3C-silicon carbide, substitutional Sc on the C site (Sc_C), +3 charge state, Sc relaxes to an interstitial-like position next to the vacated site, phonon scattering by free carriers not included
functional: PBEsol (partly with r²SCAN force constants) + T-matrix and Boltzmann transport
remark: the same calculation in r2SCAN missed its lab check on dopants that give free carriers; the defect's scattering is probably a little low; from a small supercell, whose images affect the defect strongly
threshold defect concentration (lowering the lattice thermal conductivity at 300 K by 10%): 2.3e+18 cm⁻³
threshold defect concentration (lowering the lattice thermal conductivity at 300 K by 50%): 3.2e+19 cm⁻³

HfO2 in the tetragonal P42/nmc structure with Mg replacing 3.12% of the cations, charge-balanced by vacancies on 1.56% of the O sites, in-plane lattice fixed to the polar phase's (001) plane at -1% biaxial strain, most stable orientation of this phase, one Hf31MgO63 special quasirandom structure
functional: r²SCAN+rVV10
remark: the tetragonal cell is distorted, and is tetragonal only on average
density: 10.387 g/cm³
effective polar phonon frequency: 264 cm-1

beta-silicon nitride, substitutional Pb on the Si site (Pb_Si), N↑ − N↓ equivalent to 0 μB at q = 0 and 1 μB at q = -1
functional: DD-r²SCAN
remark: one charge is never the lowest (negative U); such values missed their lab check
relaxation energy (charge 0, from the geometry of charge -1): 1.04 eV
Huang Rhys factor (charge 0, from the geometry of charge -1): 18
effective phonon energy (charge 0, along the 0/-1 configuration coordinate): 52 meV
relaxation energy (charge -1, from the geometry of charge 0): 1.00 eV
Huang Rhys factor (charge -1, from the geometry of charge 0): 18
effective phonon energy (charge -1, along the 0/-1 configuration coordinate): 47 meV

CdTe (F-43m), 90° Shockley partial, Burgers vector 1/6⟨112⟩, line along ⟨110⟩, glide plane (111), lowest core structure found, dipole array with cores 21 Å apart
functional: HSE06 on r²SCAN geometries
remark: not checked against measurements; the cell has little or no gap, so it may not be converged; a split core, whose energy depends on the cell
line energy (core, elastic and stacking fault parts, mean of the Cd and Te cores): 0.348 eV/Å

O diffusion along the Σ5 (310)[001] symmetric tilt grain boundary in fcc Cu
functional: r2SCAN meta-GGA
remark: this method missed its lab check
migration barrier of the interstitial O (along [001]): 0.36 eV
migration barrier of the interstitial O (along [1-30]): 0.77 eV

fcc Ir(111) under a monolayer of hexagonal BN, A = 102 Å² per surface cell
functional: r²SCAN + Boltzmann transport
remark: this method missed its lab check
diffuseness 1 - p of electron scattering (share of drift momentum lost, 0 if specular): 0.511
added resistivity times thickness per surface of a thick film: 3.00 μΩ cm nm

an isolated pair of neutral Ni and Ag atoms, lowest electronic state found, head-on collision, by centre-of-mass energy
functional: scalar-relativistic PBE0
remark: not checked against measurements
distance of closest approach (at 1000 eV): 0.610 Å
distance of closest approach (at 3000 eV): 0.4387 Å

Pd5SnP (P4/mmm), r2SCAN structure
functional: HSE06 + Boltzmann transport with a constant relaxation time
remark: the same calculation in r2SCAN missed its lab check on Hall coefficients for a constant mean free path; the mean Hall coefficient's sign depends on the scattering that is assumed
ordinary weak-field Hall coefficient at 295 K (negative if electron-like) (field along a): 1.81 ×10⁻¹⁰ m³/C
ordinary weak-field Hall coefficient at 295 K (negative if electron-like) (field along c): -1.06 ×10⁻¹⁰ m³/C
ordinary weak-field Hall coefficient at 295 K (negative if electron-like) (averaged over directions): 0.854 ×10⁻¹⁰ m³/C